Within r2SCAN meta-GGA, the (100) surface of Mo4Cr3 (space group I4/mmm) (7.5 Å film) is found to have a surface energy of 3.36 J/m2.
Within PET-OMAD-S (machine-learned potential), In3Au (space group Fm-3m) is found to have a highest zone-centre vibration of the computed cell of 104.2 cm⁻¹.
Within DFT (PBEsol), the TiPdCuIn (110) surface (space group F-43m) (6.7 Å thick layer) is found to have a density of states within about 0.2 eV of the Fermi level of 0.962 states/eV per atom.
Within DFT (PBEsol), Ca4Cu3Zn (space group Pmm2) is found to have a density of states within about 0.4 eV of the Fermi level of 0.608 states/eV per atom.
LaAuGa2Al4 (space group P4/mmm) was studied in MACE-MPA-0 (machine-learned potential), where its bulk modulus equals 89 GPa.
Within r2SCAN meta-GGA, FeRh3Al2 (space group P4/mmm) is found to have a formation energy of -0.86 eV/atom.
A neutral Si vacancy (site 1 of 3) in Ca2Cu4Si3P (space group P4mm) (30-atom cell, from the pure elements) was studied in HSE06 hybrid DFT (remark: doubtful: it includes the strain energy of another functional's geometry), where its formation energy equals 1.74 eV.
The point defect La_Ba in K2BaBiH (space group P2/m) (1 out of 6) was studied in vdW-DF-cx (remark: doubtful: it includes the strain energy of another functional's geometry), where its substitution energy equals 1.18 eV.
The neutral point defect O_i in MnAu2Al (space group P6_3/mmc) (32-atom supercell) was studied in HSE06 hybrid DFT (remark: doubtful), where its net spin moment of the cell equals 35.39 μB.
Within optB88-vdW, Si (space group P4_32_12) is found to have an onset of strong absorption (10 per μm) of 1.813 eV, a reflectance at 589 nm of 58.90 %, a refractive index at 589 nm of 7.102, an extinction coefficient at 589 nm of 1.863, a refractive index at 193 nm of 0.753 and an extinction coefficient at 193 nm of 2.708. Experiment gives Si (Fd-3m) a refractive index of 3.42 (mid-infrared).
Within r2SCAN meta-GGA, a neutral Nb vacancy (site 3 of 3) in Nb10Ge7 (space group P-31m) (34-atom cell) is found to have a density of states within about 0.4 eV of the Fermi level of 0.489 states/eV per atom.
In5Sn3 (space group P4/mmm) was studied in vdW-DF, where its density of states within about 0.4 eV of the Fermi level equals 0.469 states/eV per atom.